## In4As3Sb (space group I-42m), neutral As-on-Sb antisite, 32-atom cell
PBE0 results
computed maximum bandgap in the neighbourhood of the Fermi energy: 0.483 eV
computed HOMO-LUMO energy gap ΔEHL: 0.483 eV

## monoclinic Cs1 K1 Sn1 Zn1 (space group P21/m)
hybrid DFT (HSE06) results
computed maximum bandgap in the neighbourhood of the Fermi energy: 0.548 eV
computed HOMO-LUMO energy gap ΔEHL: 0.548 eV

## orthorhombic ordered Mg0.25Cd0.25Zn0.5O (space group Amm2), Sn on the Zn site, 1 in 8
HSE06@PBE results
computed maximum bandgap in the neighbourhood of the Fermi energy: 1.913 eV
computed HOMO-LUMO energy gap ΔEHL: 1.913 eV

## TaIrCoAl (space group R3m), neutral Co-on-Ir antisite, 32-atom cell
hybrid DFT (HSE06) results
computed maximum bandgap in the neighbourhood of the Fermi energy: 0.637 eV
computed HOMO-LUMO energy gap ΔEHL: 0.637 eV
net spin magnetisation per cell: 0.000 Bohr magnetons
largest on-site spin moment: 1.898 Bohr magnetons

## calcium titanate-type MgAl2O4, P on the Mg site, 1 in 10
DFT (r2SCAN) results
remark: doubtful
computed maximum bandgap in the neighbourhood of the Fermi energy: 2.353 eV

## Cu2 S3 Zr1, 2D sheet
DFT (LDA) results
computed maximum bandgap in the neighbourhood of the Fermi energy: 0.613 eV
computed HOMO-LUMO energy gap ΔEHL: 0.613 eV

## tetragonal Br5 Cs2 I1 Th1 (space group I4mm)
DD-RSH-CAM results
computed maximum bandgap in the neighbourhood of the Fermi energy: 6.372 eV
computed HOMO-LUMO energy gap ΔEHL: 6.372 eV

## SrFeO6I (space group P312), neutral O vacancy, 27-atom cell
revTPSS results
remark: not the ground state
computed maximum bandgap in the neighbourhood of the Fermi energy: 0.675 eV
computed HOMO-LUMO energy gap ΔEHL: 0.675 eV